compound & case & method & result \\
\hline
gaseous Se(OH)(OMe)⁺ & doublet, cation of: hydroxo(methoxo)selenium & ωB97X-D3(BJ) & center-to-ligand d_min(Se–O) 1.683 Å; longest centre–ligand distance r_max(Se–O) 1.723 Å; O–Se–O interatomic angle 99 degrees \\
gaseous SeO2(OH)2 & name: dihydroxodioxoselenium & ωB97X-D3(BJ) & center-to-ligand d_min(Se–O) 1.584 Å; longest centre–ligand distance r_max(Se–O) 1.730 Å; smallest O–Se–O valence angle 101 degrees; largest oxygen–selenium–oxygen bond angle 125 degrees \\
gaseous SeO(OH)⁺ & singlet, cation of: hydroxooxoselenium & ωB97X-D3(BJ) & center-to-ligand d_min(Se–O) 1.562 Å; longest centre–ligand distance r_max(Se–O) 1.685 Å; O–Se–O interatomic angle 109 degrees \\